DFT (r2SCAN) predicts that an O atom (neighbours Ga at 1.95 Å (which has 3 O), Ga at 1.96 Å (5 O), In at 2.06 Å (4 O); 2.37 Å from the defect) at an O vacancy (charge 0; the missing O was bonded to 2 In, 1 Ga and 1 Zn; nearest metals Ga at 1.4 Å, In at 2.0 Å, Zn at 2.5 Å, In at 2.7 Å and Zn at 3.2 Å) in amorphous InGaZnO4 (remark: such values missed their lab check; a learned potential made the glass) has a quadrupole coupling C_Q of ¹⁷O of 5.03 MHz and a field-gradient asymmetry η of 0.36.